Computed values

We ran transition-state theory on RPBE//r²SCAN+rVV10 on the etch step (*GeH)(*Si)2Si(OH) + H2O(g) + H2O(g) → (*Si)2Si(OH)2 + *GeH2 + H2O(g) (H2O breaking the Si-Ge dimer bond, with a second H2O as the proton's relay) on Si<sub>0.5</sub>Ge<sub>0.5</sub>(100)-(2×1):H (one H per dimer atom) (at the Si that starts bonded to O at 1.66, Si at 2.35, Si at 2.36 and Ge at 2.47 Å, whose 2.47 Å bond breaks, 1.22 nm² cell) (remark: r2SCAN+rVV10 missed its lab check on barriers; one random arrangement of the alloy; the saddle may be that of another motion) and found that its log10(k/s⁻¹) for barrier crossing from the adsorbed state at 25 °C is -11.3 and its log10(k/s⁻¹) for barrier crossing from the adsorbed state at 250 °C is -1.7.